{"formula": "orthorhombic LaYSn2", "sg": "Amm2", "xc": "PBEsol", "remark": "without LO-TO splitting", "ω_max(Γ) [cm⁻¹]": 161}
{"formula": "orthorhombic Bi2GeO5", "sg": "Cmc2_1", "case": "+3% biaxial strain in (001), no Poisson relaxation", "xc": "PBEsol", "remark": "without LO-TO splitting", "ω_max(Γ) [cm⁻¹]": 798}
{"formula": "K2NbRuO6", "sg": "Fm-3m", "xc": "PBEsol", "remark": "without LO-TO splitting", "ω_max(Γ) [cm⁻¹]": 836}
{"formula": "trigonal AcF2I", "sg": "P-3m1", "case": "uniaxial strain ∥ [1-100]: -2.4%", "xc": "r²SCAN+D3(BJ)", "remark": "without LO-TO splitting", "ω_max(Γ) [cm⁻¹]": 347}
{"formula": "hexagonal LaPdSi", "sg": "P-6m2", "xc": "PBEsol", "remark": "without LO-TO splitting", "ω_max(Γ) [cm⁻¹]": 309}
{"formula": "hexagonal MoRuGe", "sg": "P-6m2", "xc": "HSE06", "remark": "without LO-TO splitting", "ω_max(Γ) [cm⁻¹]": 296}
{"formula": "LuGe2NbO8", "sg": "I-4", "xc": "CAM-B3LYP", "remark": "without LO-TO splitting", "ω_max(Γ) [cm⁻¹]": 826}
{"formula": "rhombohedral CdGa4Sb4Te", "sg": "R3m", "xc": "PET-OMat-S+D3(BJ) (machine-learned potential)", "remark": "without LO-TO splitting", "ω_max(Γ) [cm⁻¹]": 218}
{"formula": "tetragonal ordered RhGa0.25Al0.75", "sg": "P4/mmm", "xc": "PBEsol", "remark": "without LO-TO splitting", "ω_max(Γ) [cm⁻¹]": 383}
{"formula": "NbVSi", "sg": "P4/nmm", "xc": "MACE-MPA-0 (machine-learned potential)", "remark": "without LO-TO splitting", "ω_max(Γ) [cm⁻¹]": 318}
{"formula": "tetragonal NaLaVO4", "sg": "P4/nmm", "case": "uniaxially strained by -2.25% along [001], zero transverse strain", "xc": "PBEsol", "remark": "not the ground state; doubtful; without LO-TO splitting", "ω_max(Γ) [cm⁻¹]": 903}
{"formula": "monoclinic InGa2AlN2As2", "sg": "Pm", "case": "pressure: 2 GPa", "xc": "r2SCAN", "remark": "without LO-TO splitting", "ω_max(Γ) [cm⁻¹]": 548}
{"formula": "BaZnO2", "sg": "Cmcm", "case": "at 8 GPa", "xc": "rigid-ion Morse (force field)", "remark": "without LO-TO splitting", "ω_max(Γ) [cm⁻¹]": 822}
{"formula": "orthorhombic CdV2O6", "sg": "Amm2", "xc": "SevenNet-l3i5+D3(BJ) (machine-learned potential)", "remark": "without LO-TO splitting", "ω_max(Γ) [cm⁻¹]": 1008}
{"formula": "hexagonal Pt3Ni3Ge2Si", "sg": "P-62m", "xc": "PBEsol", "remark": "without LO-TO splitting", "ω_max(Γ) [cm⁻¹]": 389}
{"formula": "tetragonal ordered Sr0.8Ba0.2S", "sg": "I4/mmm", "case": "fixed Sr4PbS5 cell", "xc": "PBEsol", "remark": "without LO-TO splitting", "ω_max(Γ) [cm⁻¹]": 273}